- rhombohedral Ba₄ZrO₆ (barium zirconium oxide) [R3̄c, No. 167]: r²SCAN magnetic moment 0.0 μB per atom
- trigonal YWMoO₆ (yttrium tungsten molybdenum oxide) [P312, No. 149]: r²SCAN modulus of elasticity in shear 51 GPa, E-modulus 138 GPa
- orthorhombic ReRuB (rhenium ruthenium boride) [Cmmm, No. 65]: Meep, on r2SCAN polarization extinction ratio (PER) of the wire grid at 365 nm 32.2 dB, transmission of the wire grid at 365 nm 66 %
- tetragonal SrRu₂Rh₂B₄ (strontium ruthenium rhodium boride) [P4̄, No. 81], (310) surface: r²SCAN work function φ 4.3 eV
- ScBO3 [C2/c], (31-1) surface: r²SCAN specific surface energy 0.9 J/m^2
- SnBrF [P21/c]: r²SCAN incompressibility 11 GPa
- orthorhombic Nd₂Zn₅Ge₄ (neodymium zinc germanide) [Amm2, No. 38]: r²SCAN (remark: 4f moments left out) magnetic moment 0.0 μB per atom
- tetragonal CuBeSe₂ (copper beryllium selenide) [P4̄m2, No. 115]: r²SCAN average volume per atom 19 A^3/atom
- orthorhombic HfSnO₄ (hafnium tin oxide) [Cmmm, No. 65], temperature: 300: Boltzmann equation in the hybrid HSE06 HSE06-BTE ⟨κl⟩ at 300 K 33.70 W/m-K, lattice thermal conductivity along the least conductive direction at 300 K (BTE, HSE06) 25.38 W/m-K, lattice thermal conductivity anisotropy ratio κ_max/κ_min at 300 K (BTE, HSE06) 1.88, mean relative phonon linewidth at 300 K (BTE, HSE06) 1.02 %, κC/(κP + κC) at 300 K (phonon BTE, HSE06) 1.04 %
- tetragonal Y₂ZnAs₄ (yttrium zinc arsenide) [P4̄m2, No. 115], (113) surface: PBEsol work function φ 4.3 eV
- triclinic Ag₂As₄HgSe₁₂Tl₂Zn₃ [P1, No. 1]: Boltzmann equation in r2SCAN proportion of the phonon thermal conductivity due to interband tunnelling at 300 K in r2SCAN 52 %, κL,max/κL,min at 300 K (r2SCAN, BTE) 1.07, minimum over directions of the lattice thermal conductivity κl at 300 K from r2SCAN Boltzmann transport 0.28 W/m-K, mode-averaged phonon linewidth normalized by frequency at 300 K with the r2SCAN meta-GGA 4.9 %, isotropic average of the lattice thermal conductivity tensor at 300 K (Boltzmann transport, r2SCAN meta-GGA) 0.29 W/m-K
- CaY2Se3 [P-3m1]: r²SCAN E_form -2.1 eV/atom
- trigonal Bi₂Mg₂Te₅ (bismuth magnesium telluride) [P3̄m1, No. 164]: r2SCAN+rVV10 E_form -0.6 eV/atom
- monoclinic Cs₂Cd₅SnSe₈ (cesium cadmium tin selenide) [C2/c, No. 15]: r2SCAN+rVV10 incompressibility 31 GPa
- rhombohedral AlNO₁₂Si₃Ti₃ [R3, No. 146], temperature: 300: r²SCAN lattice contribution to the thermal conductivity at 300 K, maximized over direction (Boltzmann equation, r2SCAN functional) 9.97 W/m-K, isotropic average of the lattice thermal conductivity tensor at 300 K without isotopic disorder (phonon Boltzmann equation, r2SCAN meta-GGA) 8.64 W/m-K, four-phonon contribution to the total scattering rate of heat-carrying phonons at 300 K (BTE, r2SCAN) 3.0 %, phonon mean free path at 50% cumulative lattice thermal conductivity at 300 K (BTE, r2SCAN) 65.8 nm, a-axis lattice thermal conductivity at 300 K (r2SCAN, phonon BTE) 7.93 W/m-K, κph(300 K) parallel to b from the Peierls–Boltzmann equation at the r²SCAN level 7.93 W/m-K
- CaZnAlSbO6 [P42/n], (101) surface: r²SCAN specific surface energy 1.7 J/m^2